{"formula": "amorphous InGaZnO4 (cooled at 270 K/ps)", "case": "Ga atom (neighbours O at 1.79, 1.83, 1.85 and 1.99 Å; nearest metal Ga at 2.72 Å; 3.15 Å from the defect) at an O vacancy (charge +2; the missing O was bonded to 2 In and 1 Ga; nearest metals In at 2.6 Å, In at 2.6 Å, Zn at 2.8 Å, In at 2.9 Å and Ga at 3.1 Å)", "xc": "r2SCAN", "remark": "not checked against measurements; a learned potential made the glass; without the cell's charged background, about 0.2 eV higher per unit of positive charge; with the core hole its sign may differ", "initial-state Ga 1s binding-energy shift (relative to its element's mean in the defect-free film) [eV]": 0.84, "initial-state Ga 1s binding-energy shift (relative to the same atom without the defect) [eV]": 0.53}